- WTi (R3), Ta incorporated on the W sublattice (12-fold site), 1/16 substitution: HSE06 N(E) within ~0.4 eV of E$_F$ 0.611 states/eV per atom
- ScCaB$_4$ (P6/mmm), Lu incorporated on the Sc sublattice, 1/4 substitution: WC N(E) within ~0.4 eV of E$_F$ 0.256 states/eV per atom
- Lu$_4$Y$_3$LaO$_{12}$ (Pm): GGA-PBEsol atomic volume 14 Å3/atom
- InCaGe (P6$_3$/mmc): GGA-PBEsol N(E) within ~0.4 eV of E$_F$ 0.228 states/eV per atom